crystal  case  method  remark  molecular adsorption energy (negative if bound) [eV]
bare W(110)  H2 adsorbed on a full inhibitor layer of benzaldehyde (bound by benzaldehyde → C7H5O* + ½ H2; 2.0 per nm²), 1.48 nm² cell  r2SCAN+rVV10  this method missed its lab check on layers' densities and losses  -0.13
amorphous Si3N4 with 4.3 NH2 and 4.3 NH per nm²  bis(ethylcyclopentadienyl)ruthenium adsorbed on a full inhibitor layer of pivalic acid (bound by tBuCOOH + NH2* → C5H9O2* + NH3; 3.4 per nm²), less one molecule per cell,, 1.16 nm² cell  optB88-vdW//r2SCAN+rVV10  not checked against measurements; one patch of a glass that a learned potential made; the slab has a lower form  -1.11
bare Mo(110) surface  MoO2Cl2 adsorbed on a full inhibitor layer of bis(dimethylamino)dimethylsilane (bound by SiMe2(NMe2)2 → SiC6H17N2* + ½ H2; 2.0 per nm²), 1.54 nm² of surface per supercell  rev-vdW-DF2//r2SCAN+rVV10  not checked against measurements; the adsorbed precursor is ionized, so this holds only at about one per cell  -1.16
amorphous SiO2 surface with an OH density of 4.1 nm⁻²  MoCl5 adsorbed on a full inhibitor layer of trimethoxy(propyl)silane (bound by Si(nPr)(OMe)3 + H* → SiC5H13O2* + CH4O; 2.8 per nm²), less one molecule per cell,, 1.45 nm² of surface per supercell  HSE06-D3(BJ)//r2SCAN+rVV10  not checked against measurements; one patch of a glass that a learned potential made; the slab has a lower form  -1.22
a-Ta2O5 with chemisorbed Ru(CO)3(tmm·H) (OH: 4.7 nm⁻², bound through O, formed from Ru(tmm)(CO)3 + O-H*)  H2 adsorbed, 1.27 nm² of surface per supercell  rev-vdW-DF2//r2SCAN+rVV10  not checked against measurements; one patch of a glass that a learned potential made; the slab has a lower form  -0.26
bare TiN(100)  tetrakis(dimethylamido)molybdenum adsorbed on a full inhibitor layer of butanethiol (bound by BuSH → C4H9S* + ½ H2; 5.6 per nm²), less one molecule per cell,, 1.78 nm² cell  rev-vdW-DF2//r2SCAN+rVV10  not checked against measurements; its electronic state is in doubt; the reference layer relaxed to a lower form  -0.66
amorphous MoO3 surface bearing 4.1 OH groups per square nanometer, a model of the native oxide on Mo metal  MoO2Cl2 adsorbed on a full inhibitor layer of aniline (bound by aniline + OH* → C6H6N* + H2O; 2.7 per nm²), 1.46 nm² of surface per supercell  r2SCAN+rVV10  not checked against measurements; one patch of a glass that a learned potential made  -0.90
bare C54-TiSi2(001)  tetrakis(dimethylamido)hafnium adsorbed on a full inhibitor layer of 3-hexyne (bound by hexyne → C6H9* + H*; 2.6 per nm²), 1.57 nm² cell  rev-vdW-DF2//r2SCAN+rVV10  not checked against measurements; the slab has a lower form  -0.54
bare Co(0001) surface  bis(ethylcyclopentadienyl)ruthenium adsorbed on a full inhibitor layer of acetylacetone (enol) (bound by Hacac → C5H7O2* + ½ H2; 2.7 per nm²), less one molecule per cell,, 1.47 nm² of surface per supercell  rev-vdW-DF2//r2SCAN+rVV10  not checked against measurements  -0.84
amorphous HfO2 surface with an OH density of 6.7 nm⁻²  tetrakis(dimethylamido)hafnium adsorbed on a full inhibitor layer of iodoethane (bound by EtI → C2H5* + I*; 1.7 per nm²), less one molecule per cell,, 1.19 nm² of surface per supercell  HSE06-D3(BJ)//r2SCAN+rVV10  not checked against measurements; includes a rearrangement of the surface; one patch of a glass that a learned potential made  -1.73
bare Ru(0001) surface  HCOOH adsorbed, 1.01 nm² of surface per supercell  rev-vdW-DF2//r2SCAN+rVV10  this method missed its lab check on desorption  -0.82
amorphous Si2N2O with 1.7 NH2, 3.4 OH and 3.4 NH per nm²  tricarbonyl(trimethylenemethane)ruthenium adsorbed on a full inhibitor layer of (dimethylamino)trimethylsilane (bound by SiMe3(NMe2) + H* → SiC3H9* + C2H7N; 2.5 per nm²), 1.18 nm² cell  HSE06-D3(BJ)//r2SCAN+rVV10  not checked against measurements; one patch of a glass that a learned potential made; the slab has a lower form  -0.46
Al2O3 (amorphous, bare surface)  bis(ethylcyclopentadienyl)ruthenium adsorbed on a full inhibitor layer of (dimethylamino)trimethylsilane (bound by SiMe3(NMe2) → SiC4H12N* + CH3*; 0.9 per nm²), 1.11 nm² of surface per supercell  optB88-vdW//r2SCAN+rVV10  not checked against measurements; one patch of a glass that a learned potential made  -1.53
amorphous InGaZnO4 surface with an OH density of 6.9 nm⁻²  HfCl4 adsorbed on a full inhibitor layer of butanethiol (bound by BuSH + OH* → C4H9S* + H2O; 5.2 per nm²), less one molecule per cell,, 1.16 nm² of surface per supercell  HSE06-D3(BJ)//r2SCAN+rVV10  not checked against measurements; includes a rearrangement of the surface; one patch of a glass that a learned potential made; the slab has a lower form  -1.05
amorphous TiO2 with 4.1 OH per nm²  HfCl4 adsorbed on a full inhibitor layer of 3-hexyne (bound by hexyne + H* → C6H11*; 2.7 per nm²), less one molecule per cell,, 1.46 nm² cell  optB88-vdW//r2SCAN+rVV10  not checked against measurements; one patch of a glass that a learned potential made  -2.16
w-CoO(0001) with a bridging OH density of 5.7 × 10¹⁴ cm⁻² (Co native oxide model)  HfCl4 adsorbed on a full inhibitor layer of acetic acid (bound by AcOH + OH* → C2H3O2* + H2O; 5.7 per nm²), less one molecule per cell,, 1.40 nm² of surface per supercell  rev-vdW-DF2//r2SCAN+rVV10  not checked against measurements; includes a rearrangement of the surface; this method nearly closes the oxide's gap  -1.77